{"compound": "AlGeAs", "space_group": "P3m1", "method": "DFT-HSE06", "calculated minimum direct band gap [eV]": 1.43}